{"compound": "monoclinic In₂ScNa₃S₆", "space_group": "C2/m, No. 12", "method": "DFT (PBEsol)", "shear modulus (Hill average) [GPa]": 30.75, "Young's modulus (Hill average) [GPa]": 77.14, "highest zone-centre vibration of the computed cell [cm⁻¹]": 295.1, "energy of mixing from NaInS2 and NaScS2 in the R-3m structure [meV/atom]": 21.92, "Poisson's ratio (Hill average)": 0.254, "longitudinal speed of sound in a polycrystal [km/s]": 5.073}
{"compound": "D022 vanadium trialuminide", "system": "biaxial ε_∥ = +2%, (001) plane", "method": "RPBE", "mean Fermi velocity [10⁵ m/s]": 2.106}